Computed values

We ran PBEsol ΔSCF on r2SCAN+rVV10 geometries on a surface Mg atom (bonded to 5 O, and to N of the adsorbate; 0.1 Å above the adsorbate-free surface's top heavy atom) beside intact adsorbed NH3 on clean MgO(100) slab (coverage 0.71 per nm²) and found that its ΔBE(Mg 2p3/2) vs. the substrate peak is 0.41 eV.